Calculated properties

## D8m Mo5Si3(100) slab
r2SCAN meta-GGA results
workfunction: 4.07 eV

## Au3Zr2(110) slab [P4/nmm]
DFT (PBEsol) results
workfunction: 4.32 eV

## ThMo2Ge2C [P4/mmm], (102) surface
r2SCAN+rVV10 results
workfunction: 4.07 eV

## Ga3CuEr3(20-1) slab [C2/m]
r2SCAN meta-GGA results
workfunction: 3.17 eV